Computed values

GaBi (R-3m) was studied in GGA-PBE (remark: doubtful: it includes the strain energy of another functional's geometry), where its enthalpy of formation equals 0.2 eV atom⁻¹.

Within r²SCAN, Sc4In3N7 (R-3m) (R-3m atomic arrangement with 29% mixed pairs) (remark: doubtful: it includes the strain energy of another functional's geometry) is found to have an enthalpy of formation of -1.2 eV atom⁻¹.

Within r²SCAN, YGa3O6 (R3) is found to have an enthalpy of formation of -2.5 eV atom⁻¹.

Within r²SCAN, InSe (P63/mmc) is found to have an enthalpy of formation of -0.5 eV atom⁻¹. Experiment gives InSe (phase not stated) a formation enthalpy of -28 kcal/mol (298 K).

Sr2ZrHfO6 (Amm2) was studied in LDA (remark: doubtful: it includes the strain energy of another functional's geometry), where its enthalpy of formation equals -3.8 eV atom⁻¹.

InSbSe2Te (R3m) was studied in PBE+D3(BJ), where its enthalpy of formation equals -0.3 eV atom⁻¹.

Within MACE-MPA-0 (machine-learned potential), Hf2NbTi5Si8 (Pmm2) is found to have an enthalpy of formation of -0.5 eV atom⁻¹.

Within r²SCAN, tetragonal SrTiO3 (I4/mcm) (remark: doubtful: it includes the strain energy of another functional's geometry) is found to have an enthalpy of formation of -3.5 eV atom⁻¹. In the lab, SrTiO3 (Pm-3m) shows a formation enthalpy of -398.9 kcal/mol.

cubic perovskite BaTiO3 (relaxed from Pm-3m) was studied in MACE-MPA-0+D3(BJ) (machine-learned potential), where its enthalpy of formation equals -3.3 eV atom⁻¹. Experiment gives BaTiO3 (P4mm) a formation enthalpy of -1659.8 kJ/mol (298 K).

Within rSCAN, K5Sr2As3 (I4/mmm) (remark: doubtful: it includes the strain energy of another functional's geometry) is found to have an enthalpy of formation of -0.7 eV atom⁻¹.

CeLaFe2Si2 (P4mm) was studied in PET-OMat-S (machine-learned potential), where its enthalpy of formation equals -0.6 eV atom⁻¹.

Within GGA-PBE, Sb3GaP4 (Cm) (remark: doubtful: it includes the strain energy of another functional's geometry) is found to have an enthalpy of formation of 0.1 eV atom⁻¹.

ScTaNb2Mn2 (Imm2) was studied in GGA-PBEsol, where its enthalpy of formation equals 0.0 eV atom⁻¹.

antifluorite K2PtCl6 was studied in PET-OMat-S (machine-learned potential), where its enthalpy of formation equals -1.4 eV atom⁻¹. When it is measured, the formation enthalpy is -299.5 kcal/mol, or -1.443 eV/atom (298 K).

TaMn6Al3As3 (P-6m2) was studied in PET-OMat-S (machine-learned potential), where its enthalpy of formation equals -0.2 eV atom⁻¹.

Al2SeS (P-6m2) was studied in PBE+D3(BJ), where its enthalpy of formation equals -0.8 eV atom⁻¹.